Simulation summary

With r2SCAN, we obtain for LaMgCu2Zn2 (P-3m1) a permittivity at 633 nm (ε1) of -7.3 and a permittivity at 633 nm (ε2) of 12.
Calculations on Ti3PdAl4 (P4/mmm) with r2SCAN yield a permittivity at 633 nm (ε1) of -1.6 and a permittivity at 633 nm (ε2) of 18.
Calculations on NiPaBN (P4/nmm) with r2SCAN yield a permittivity at 633 nm (ε1) of 2.6 and a permittivity at 633 nm (ε2) of 17.
With r2SCAN, we obtain for IrCoSi (P4/nmm) a permittivity at 633 nm (ε1) of 5.2 and a permittivity at 633 nm (ε2) of 27.
With r2SCAN, we obtain for CuPt₆Sb (P4/mmm) a permittivity at 633 nm (ε1) of -8.5 and a permittivity at 633 nm (ε2) of 38.
With r2SCAN, we obtain for IrRu₂Sc₃ (P4/mmm) a permittivity at 633 nm (ε1) of 0.96 and a permittivity at 633 nm (ε2) of 9.9.
With r2SCAN, we obtain for GaY₃ (Immm) a permittivity at 633 nm (ε1) of 2.4 and a permittivity at 633 nm (ε2) of 19.
Calculations on Ni₄Mg₃Sc (P4/mmm) with r2SCAN yield a permittivity at 633 nm (ε1) of -7.2 and a permittivity at 633 nm (ε2) of 13.
Calculations on Ga₂AuZr₂ (P4/mbm) with r2SCAN yield a permittivity at 633 nm (ε1) of 7.4 and a permittivity at 633 nm (ε2) of 21.
Calculations on CoMnTi₂ (Fm3̄m) with r2SCAN yield a permittivity at 633 nm (ε1) of 14 and a permittivity at 633 nm (ε2) of 31.
Calculations on Sn₄ZnAu₃Ba₂ (P4̄m2) with r2SCAN yield a permittivity at 633 nm (ε1) of -1.9 and a permittivity at 633 nm (ε2) of 15.
Calculations on PbNiY (Pnma) with r2SCAN yield a permittivity at 633 nm (ε1) of 3.1 and a permittivity at 633 nm (ε2) of 15.
With r2SCAN, we obtain for PtSrGe (P2₁3) a permittivity at 633 nm (ε1) of 1.3 and a permittivity at 633 nm (ε2) of 18.
With r2SCAN, we obtain for InHfMg₂ (P4/mmm) a permittivity at 633 nm (ε1) of 1.8 and a permittivity at 633 nm (ε2) of 19.
With r2SCAN, we obtain for HgPdLa (P6̄2m) a permittivity at 633 nm (ε1) of -5.8 and a permittivity at 633 nm (ε2) of 16.
With r²SCAN+rVV10, we obtain for Hf₄InS₈ (R3̄m) a permittivity at 633 nm (ε1) of 7.6 and a permittivity at 633 nm (ε2) of 2.0.
Calculations on ordered CaGa₀.₈Al₀.₂ (P4/mmm) with r2SCAN yield a permittivity at 633 nm (ε1) of -11 and a permittivity at 633 nm (ε2) of 14.
Calculations on Nb2Pd6Pt (C2/m) with r2SCAN yield a permittivity at 633 nm (ε1) of 4.6 and a permittivity at 633 nm (ε2) of 28.
With r2SCAN, we obtain for Au₄Cu₅Ta (P4/mmm) a permittivity at 633 nm (ε1) of -6.7 and a permittivity at 633 nm (ε2) of 17.
Calculations on Ag₂SiTe₃ (Imm2) with r²SCAN+rVV10 yield a permittivity at 633 nm (ε1) of 11 and a permittivity at 633 nm (ε2) of 3.7.
Calculations on Ta₃Bi₂Se₆ (P6₃/mcm) with r²SCAN+rVV10 yield a permittivity at 633 nm (ε1) of 7.0 and a permittivity at 633 nm (ε2) of 10.
With r2SCAN, we obtain for Y2RhB10 (Pbam) a permittivity at 633 nm (ε1) of 8.5 and a permittivity at 633 nm (ε2) of 12.
With r2SCAN, we obtain for ZnRh₄Y₃ (R3̄m) a permittivity at 633 nm (ε1) of -4.3 and a permittivity at 633 nm (ε2) of 13.
Calculations on Mo12Ga2AlSi (Pmmm) with r2SCAN yield a permittivity at 633 nm (ε1) of 4.5 and a permittivity at 633 nm (ε2) of 32.
Calculations on AuSc₄C₂S (P6̄m2) with r2SCAN yield a permittivity at 633 nm (ε1) of 19 and a permittivity at 633 nm (ε2) of 15.
With r2SCAN, we obtain for MgPdPtAu (Pmmm) a permittivity at 633 nm (ε1) of -3.3 and a permittivity at 633 nm (ε2) of 24.
With r2SCAN, we obtain for Zn₂Cu₇Mg₃ (R3̄m) a permittivity at 633 nm (ε1) of -16 and a permittivity at 633 nm (ε2) of 8.5.
With r2SCAN, we obtain for Ga₂Zn₁₅Ba₂ (R3̄m) a permittivity at 633 nm (ε1) of -19 and a permittivity at 633 nm (ε2) of 40.
With r2SCAN, we obtain for NiGe (P6/mmm) a permittivity at 633 nm (ε1) of -7.7 and a permittivity at 633 nm (ε2) of 16.
With r²SCAN+rVV10, we obtain for NiNSe (P2₁/c) a permittivity at 633 nm (ε1) of 0.78 and a permittivity at 633 nm (ε2) of 9.9.
Calculations on Al₃Pt₄MgSr₂ (P4̄m2) with r2SCAN yield a permittivity at 633 nm (ε1) of -10 and a permittivity at 633 nm (ε2) of 15.
Calculations on VUC₂ (Pnma) with r2SCAN yield a permittivity at 633 nm (ε1) of 6.0 and a permittivity at 633 nm (ε2) of 18.